Simulation summary

TaMo8 (space group I4/mmm), +2.25% shear strain between [001] and [100]
functional: DFT (r2SCAN)
average nearest-neighbour interatomic distance: 2.698 Å
shortest center-to-vertex distance in the Mo coordination polyhedron: 2.673 Å
distance from molybdenum to the furthest atom in its first coordination sphere: 2.788 Å

La6SbPSe4 (space group C2/m)
functional: WC
theoretical band gap Eg: 0.0 eV